{"compound": "rhombohedral Hf8C5", "space_group": "R-3m, rhombohedral", "method": "DFT-PBEsol", "a-axis lattice constant [angstrom]": 6.507, "c-axis lattice parameter [angstrom]": 15.86, "ρ_calc [g/cc]": 12.74, "average nearest-neighbor distance [angstrom]": 2.257, "mean Hf–neighbor distance (3 nearest neighbors) [angstrom]": 2.261}
{"compound": "orthorhombic RuMn2Ge", "space_group": "Ama2, orthorhombic", "method": "DFT-PBEsol", "remark": "doubtful", "a-axis lattice constant [angstrom]": 4.100, "cell length b [angstrom]": 8.341, "c-axis lattice parameter [angstrom]": 5.796, "ρ_calc [g/cc]": 9.502, "average nearest-neighbor distance [angstrom]": 2.457, "shortest nearest-neighbor distance [angstrom]": 2.437}
{"compound": "hexagonal MoSSe", "space_group": "P-6m2, hexagonal", "method": "r2SCAN+rVV10", "a-axis lattice constant [angstrom]": 3.239, "c-axis lattice parameter [angstrom]": 12.76}
{"compound": "Te-I", "system": "+1.6% biaxial strain in the (0001) plane", "experimental value": "unstrained Te (hexagonal (A8), P3121): a = 4.457, c = 5.929 Å (293 K)", "method": "rev-vdW-DF2", "a-axis lattice constant [angstrom]": 4.464, "c-axis lattice parameter [angstrom]": 5.935}
{"compound": "monoclinic HfGe3Si2N8", "space_group": "Pm, monoclinic", "method": "DFT-PBE", "a-axis lattice constant [angstrom]": 8.105, "cell length b [angstrom]": 3.098, "c-axis lattice parameter [angstrom]": 8.108, "ρ_calc [g/cc]": 5.270, "average nearest-neighbor distance [angstrom]": 1.814, "lattice parameter β (conventional cell) [°]": 119.1}
{"compound": "powellite (MoCaO4)", "system": "N_O center, N doping level: 6.25%", "method": "DFT-PBE", "a-axis lattice constant [angstrom]": 5.296, "c-axis lattice parameter [angstrom]": 11.62, "average nearest-neighbor distance at the doped site [angstrom]": 1.838, "relative change in volume per atom [%]": 0.674}
{"compound": "monoclinic Al4GeO8", "space_group": "C2/m, monoclinic", "experimental value": "Al4GeO8 (phase not stated): density = 3.63 g/cm³", "method": "DFT-r2SCAN", "a-axis lattice constant [angstrom]": 11.71, "cell length b [angstrom]": 2.913, "c-axis lattice parameter [angstrom]": 9.144, "ρ_calc [g/cc]": 3.989, "average nearest-neighbor distance [angstrom]": 1.794, "lattice parameter β (conventional cell) [°]": 124.6}
{"compound": "face-centered cubic Rh", "system": "Pt_Rh center, 1/27 substitution", "method": "DFT-PBEsol", "a-axis lattice constant [angstrom]": 3.788, "average distance from the dopant site to its 12 nearest neighbors [angstrom]": 2.695, "relative change in volume per atom [%]": 0.404}
{"compound": "tetragonal GaNaS2", "space_group": "I-42d, tetragonal", "system": "Mn_Na center, 1/8 substitution", "method": "DFT-PBEsol", "a-axis lattice constant [angstrom]": 6.223, "c-axis lattice parameter [angstrom]": 9.312, "average distance from the dopant site to its 4 nearest neighbors [angstrom]": 2.436, "relative change in volume per atom [%]": -1.268}
{"compound": "corundum-type Ti2O3", "space_group": "R-3c", "experimental value": "a = 5.149, c = 13.642 Å (corundum, 298 K), density = 4.578 g/cm³ (α-Al2O3 type, 300 K, X-ray density)", "method": "DFT-PBEsol", "a-axis lattice constant [angstrom]": 5.044, "c-axis lattice parameter [angstrom]": 13.89, "ρ_calc [g/cc]": 4.679, "average nearest-neighbor distance [angstrom]": 2.000, "shortest nearest-neighbor distance [angstrom]": 2.000}
{"compound": "WNbS4", "system": "sheet", "method": "DFT-PBE", "a-axis lattice constant [angstrom]": 3.276, "cell length b [angstrom]": 5.687, "vertical height h between the lowest and highest atoms [angstrom]": 3.137}
{"compound": "rhombohedral GaLiCs2Cl6", "space_group": "R-3m, rhombohedral", "method": "DFT-PBEsol", "a-axis lattice constant [angstrom]": 7.132, "c-axis lattice parameter [angstrom]": 35.10, "ρ_calc [g/cc]": 3.578, "average nearest-neighbor distance [angstrom]": 2.634, "mean Li–neighbor distance (6 nearest neighbors) [angstrom]": 2.559}
{"compound": "cubic ScF3", "space_group": "Pm-3m, cubic", "system": "Mn_Sc center, 1/8 substitution", "method": "DFT-PBE", "a-axis lattice constant [angstrom]": 4.040, "average distance from the dopant site to its 6 nearest neighbors [angstrom]": 1.969, "relative change in volume per atom [%]": -1.628}
{"compound": "orthorhombic Os2ThB2", "space_group": "Fddd, orthorhombic", "system": "Ir_Os center, Ir doping level: 12.5%", "method": "DFT-r2SCAN", "a-axis lattice constant [angstrom]": 6.541, "cell length b [angstrom]": 9.101, "c-axis lattice parameter [angstrom]": 10.19, "average distance from the dopant site to its 4 nearest neighbors [angstrom]": 2.152, "relative change in volume per atom [%]": 0.015}
{"compound": "monoclinic Mo2VHf", "space_group": "P2/m, monoclinic", "system": "Ta_V center, Ta doping level: 12.5%", "method": "DFT-PBEsol", "a-axis lattice constant [angstrom]": 2.850, "cell length b [angstrom]": 4.324, "c-axis lattice parameter [angstrom]": 5.271, "average distance from the dopant site to its 14 nearest neighbors [angstrom]": 2.949, "relative change in volume per atom [%]": 0.938}
{"compound": "InAs", "space_group": "I-4m2", "system": "Cd substituting for In, under -1.5% of biaxial strain in the (001) plane, 6.25% Cd", "method": "DFT-PBEsol", "a-axis lattice constant [angstrom]": 4.243, "c-axis lattice parameter [angstrom]": 6.175, "average distance from the dopant site to its 4 nearest neighbors [angstrom]": 2.605, "relative change in volume per atom [%]": -0.182}